| Formula | Symmetry | System | Theory | Result |
|---|---|---|---|---|
| Ca<sub>3</sub>Al<sub>2</sub>O<sub>6</sub> | I4/mmm | at 6 gigapascals | HLE17 | calculated minimum direct energy gap 4.034 eV |
| AlVGe | P4/nmm | - | DFT-r2SCAN | density of states within about 0.2 eV of the Fermi energy 0.566 states/eV per atom; polarization-averaged intraband plasma energy 2.743 eV; ħω_p,ab 3.106 eV; c-axis Drude plasma frequency 1.808 eV; directionally averaged resistivity–mean free path product 19.62 10⁻¹⁶ Ω m²; resistivity–mean free path product in the basal plane 15.48 10⁻¹⁶ Ω m² |
| HfZrTiSe<sub>6</sub> | Cm | - | DFT (LDA) | density of states within about 0.4 eV of the Fermi energy 0.253 states/eV per atom |
| Tl2CdGeS4 | I-42m | - | TPSSh | calculated E<sub>g</sub> 1.56 eV |